a-InGaO (In:Ga = 1:2), 21 non-hydroxyl O atoms (those within 4 Å of the defect) at an O vacancy holding two H (charge +2; as one H on metal and a hydroxyl; the missing O was bonded to 3 Ga; nearest metals Ga at 2.0 Å, Ga at 2.1 Å, Ga at 2.3 Å, Ga at 2.8 Å and Ga at 3.1 Å) by DFT (r2SCAN) (remark: not checked against measurements; a learned potential made the glass; without the cell's charged background, about 0.2 eV higher per unit of positive charge) → mean initial-state O 1s binding-energy shift (relative to the same atoms without the defect) 0.16 eV